DFT results

We ran r2SCAN+rVV10 shifted to the HSE06 gap on C16H12N2O8Zn (Fdd2) and found that its refractive index n$_{a}$ at 589 nm is 1.53, its n (E ∥ b, λ = 589 nm) is 1.91 and its refractive index n$_{c}$ at 589 nm is 1.89.
When the copper oxide CuO (I4/m) is calculated with r2SCAN shifted to the HSE06 gap, the ordinary-ray index of refraction at a wavelength of 589 nm is 2.45 and the refractive index n$_{c}$ at 589 nm is 3.29. Measurements on CuO (tenorite, C2/c) find a refractive index of 2.63 (at 589 nm) and a refractive index of 2.63 (at 589 nm, single value given for biaxial crystal).
We ran r2SCAN+rVV10 shifted to the HSE06 gap on AgInTe2 (P-4m2) and found that its ordinary-ray index of refraction at a wavelength of 589 nm is 3.04 and its refractive index n$_{c}$ at 589 nm is 3.60. Experiment gives AgInTe2 (chalcopyrite, I-42d) a refractive index of 3.4.
We ran r2SCAN shifted to the HSE06 gap on BaNbSbO$_{6}$ (P$\bar{3}$1c) and found that its ordinary-ray index of refraction at a wavelength of 589 nm is 1.98 and its refractive index n$_{c}$ at 589 nm is 1.89.